Computed values

Task: estimate the GFN1-xTB (tight binding) result for Ga6AlN2As5 in Cm (-3.6% uniaxial strain along [010]).
Answer: E(ε) − E(0) 8.534 meV/atom and applied uniaxial stress (σ > 0 for tension) -3.920 GPa

Task: estimate the PET-OMat-S (machine-learned potential) result for Nb$_{3}$CoNi$_{2}$Si$_{3}$ in P3m1 (+0.5% biaxial strain parallel to (0001)).
Answer: E(ε) − E(0) 0.366 meV/atom and average in-plane stress (tensile positive) 0.754 GPa

Task: estimate the r2SCAN result for Ca$_{3}$Ga$_{4}$Si$_{2}$ in C2/m (uniaxially strained by -1% along [100]).
Answer: D(E) averaged from about 0.2 eV below to about 0.2 eV above E$_{F}$ 0.267 states/eV per atom, E(ε) − E(0) 0.670 meV/atom and applied uniaxial stress (σ > 0 for tension) -0.890 GPa

Task: estimate the HSE06 result for Ag$_{2}$CuPO$_{4}$ in P1.
Answer: heat of formation -1.24 eV per atom

Q: What does r2SCAN give for ZrPtGe in Pnma (+1% biaxial strain parallel to (001))?
A: The D(E) averaged from about 0.4 eV below to about 0.4 eV above E$_{F}$ is 0.252 states/eV per atom, the E(ε) − E(0) is 3.089 meV/atom and the average in-plane stress (tensile positive) is 2.972 GPa.

Task: estimate the r2SCAN+D3(BJ)-ATM result for α2-Ti$_{3}$Al (-1.2% biaxial strain parallel to (10$\bar{1}$0)).
Answer: computed band gap 0.00 eV
When unstrained Ti3Al (P63/mmc) is measured, the band gap is 0 eV (metallic, no gap).

Task: estimate the SCAN+rVV10 result for NbSn2S2Se4 in P3m1 (-2.4% biaxial strain in the (0001) plane).
Answer: computed band gap 0.00 eV

Q: What does MACE-MPA-0 (machine-learned potential) give for Ca$_{2}$ZnO$_{3}$ in P$\bar{3}$m1?
A: The VRH shear modulus G is 39.81 GPa, the VRH-averaged elastic modulus E is 107.8 GPa, the c$_{11}$ is 190.2 GPa, the c$_{12}$ is 102.9 GPa, the c$_{13}$ is 71.06 GPa and the c$_{33}$ is 242.2 GPa.

Q: What does PBEsol give for MnIr$_{3}$ in Cmcm?
A: The computed band gap is 0.00 eV.

Q: What does HSE06 give for Hg3GeO4 in P1?
A: The computed minimum direct band gap is 3.346 eV and the median photon energy of the optical transitions is 6.504 eV.

Q: What does HSE06@PBE give for ordered W$_{0.75}$Mo$_{0.25}$Se$_{1.5}$Te$_{0.5}$ in Pmm2 (+2.25% [010]/[001] shear strain)?
A: The computed minimum direct band gap is 1.325 eV.

Task: estimate the AM05 result for La$_{3}$Ni$_{2}$N$_{6}$ in I4/mmm (remark: doubtful: it includes the strain energy of another functional's geometry).
Answer: heat of formation -0.70 eV per atom

Q: What does PBEsol give for Co$_{2}$BC in P$\bar{6}$m2?
A: The crystal density is 7.322 g cm⁻³, the mean distance to the closest neighbouring atom is 1.971 angstrom, the lattice constant a is 2.760 angstrom, the cell length c is 19.34 angstrom and the average of the 6 shortest interatomic distances from the Co site is 2.001 angstrom.

Q: What does HSE06 give for In$_{6}$AsSb$_{5}$ in Pmm2?
A: The computed band gap is 0.17 eV.

Task: estimate the BEEF-vdW result for Ge$_{5}$Si$_{4}$C in Imm2 (pressure: 10 GPa).
Answer: D(E) averaged from about 0.2 eV below to about 0.2 eV above E$_{F}$ 0.047 states/eV per atom

Q: What does MGGAC give for MgHf2N in R-3m (started as C2/m)?
A: The D(E) averaged from about 0.2 eV below to about 0.2 eV above E$_{F}$ is 0.456 states/eV per atom and the mean Fermi velocity ⟨v$_{F}$⟩ is 4.193 10⁵ m/s.